First-principles data

LuAlO3 (space group Pnma); DFT (r2SCAN); high-frequency dielectric constant: 3.82
tetragonal K3O8Ta (space group I-42m, tetragonal); DFT (r2SCAN); high-frequency dielectric constant: 2.60; frequency of the lowest-lying optic mode at the zone centre: 43 1/cm; highest optical phonon frequency for q → 0 including the nonanalytic term: 901 1/cm
tetragonal HgSnTe4Tl2 (space group I-42m, tetragonal); DFT (r2SCAN); high-frequency dielectric constant: 13.74
zinc-blende BP (space group F-43m); DFT (r2SCAN); high-frequency dielectric constant: 8.74; frequency of the lowest-lying optic mode at the zone centre: 819 1/cm; highest optical phonon frequency for q → 0 including the nonanalytic term: 823 1/cm; vs lab value: electronic permittivity = 8.2 (zinc-blende)
CaHg2B6O12 (space group C2); hybrid DFT (HSE06); high-frequency dielectric constant: 2.77; frequency of the lowest-lying optic mode at the zone centre: 25 1/cm; highest optical phonon frequency for q → 0 including the nonanalytic term: 1600 1/cm
hexagonal CsLuO6Sn2 (space group P6_3/mcm, hexagonal); DFT (r2SCAN); high-frequency dielectric constant: 2.93; frequency of the lowest-lying optic mode at the zone centre: 7 1/cm; highest optical phonon frequency for q → 0 including the nonanalytic term: 580 1/cm
monoclinic BiBr3 (space group P2_1/c, monoclinic); DFT (r2SCAN); high-frequency dielectric constant: 4.97
orthorhombic LiMgO4V (space group Cmcm, orthorhombic); DFT (r2SCAN); high-frequency dielectric constant: 3.41; frequency of the lowest-lying optic mode at the zone centre: 116 1/cm; highest optical phonon frequency for q → 0 including the nonanalytic term: 985 1/cm; ω_min of the polar optical modes: 193 1/cm; zero-frequency birefringence: 0.74
orthorhombic N3ThV (space group Ima2, orthorhombic); DFT (r2SCAN); high-frequency dielectric constant: 13.89; frequency of the lowest-lying optic mode at the zone centre: -73 1/cm; highest optical phonon frequency for q → 0 including the nonanalytic term: 891 1/cm
rhombohedral LaSe2Tl (space group R-3m, rhombohedral); DFT (r2SCAN); high-frequency dielectric constant: 6.90; frequency of the lowest-lying optic mode at the zone centre: 40 1/cm; highest phonon frequency: 188 1/cm
tetragonal BiIO2Pb (space group I4mm, tetragonal); DFT (r2SCAN); high-frequency dielectric constant: 6.47; frequency of the lowest-lying optic mode at the zone centre: 54 1/cm; highest optical phonon frequency for q → 0 including the nonanalytic term: 480 1/cm; average frequency ω_avg of the polar lattice vibrations: 69 1/cm
trigonal B2Li3O6Sc (space group P-3, trigonal); DFT (r2SCAN); high-frequency dielectric constant: 2.98; frequency of the lowest-lying optic mode at the zone centre: 152 1/cm; highest optical phonon frequency for q → 0 including the nonanalytic term: 1394 1/cm; average frequency ω_avg of the polar lattice vibrations: 262 1/cm